Calculated properties

freestanding (111)-oriented ZrO2 thin film 8 cation layers thick, cut from the ferroelectric orthorhombic Pca2_1 phase, P ∥ c, 4 H2O(ads) per face, 46 Å² cell / r2SCAN+rVV10 (remark: not checked against measurements) / mean cation Bader charge in cation layer 7 (counted from the polarization's positive face): 2.68 e / mean cation Bader charge in cation layer 8 (counted from the polarization's positive face): 2.69 e